Computed values

[MACE-MPA-0 (machine-learned potential)] intermetallic BaGa2Al4 (Cmmm) (remark: without LO-TO splitting): maximum zone-center phonon frequency (no LO-TO splitting) = 247 1/cm
[PET-OMat-S (machine-learned potential)] GeS2Sc3 (Immm) (remark: without LO-TO splitting): maximum zone-center phonon frequency (no LO-TO splitting) = 287 1/cm
[PBEsol] intermetallic Ti3VCo4 (P4/mmm) (remark: without LO-TO splitting): maximum zone-center phonon frequency (no LO-TO splitting) = 328 1/cm
[vdW-DF-C09] Bi2PoSe2 (R3m) (remark: without LO-TO splitting): maximum zone-center phonon frequency (no LO-TO splitting) = 159 1/cm
[SevenNet-l3i5 (machine-learned potential)] intermetallic MoNi3 (P63/mmc) (remark: without LO-TO splitting): maximum zone-center phonon frequency (no LO-TO splitting) = 244 1/cm
[SevenNet-0 (machine-learned potential)] lanthanum aluminum selenide (La2Al2Se) (R-3m) (remark: without LO-TO splitting): maximum zone-center phonon frequency (no LO-TO splitting) = 360 1/cm
[PBEsol] ordered Hf0.5Ti0.5NbO4 (Cmm2) (remark: without LO-TO splitting): maximum zone-center phonon frequency (no LO-TO splitting) = 679 1/cm
[PET-MAD-S 1.6 (machine-learned potential)] Sr2AuAl (R3m) (remark: without LO-TO splitting): maximum zone-center phonon frequency (no LO-TO splitting) = 264 1/cm
[r2SCAN] MnCo2Ga3 (P4/mmm) (remark: without LO-TO splitting): maximum zone-center phonon frequency (no LO-TO splitting) = 253 1/cm
[PBEsol] zinc vanadium oxide (Zn2VO4) (C2/m) (remark: without LO-TO splitting): maximum zone-center phonon frequency (no LO-TO splitting) = 713 1/cm
[PBEsol] intermetallic ScPtIn2 (Cmcm) (remark: without LO-TO splitting): maximum zone-center phonon frequency (no LO-TO splitting) = 193 1/cm
[PBEsol] intermetallic AgCu9 (Cmmm) (remark: without LO-TO splitting): maximum zone-center phonon frequency (no LO-TO splitting) = 248 1/cm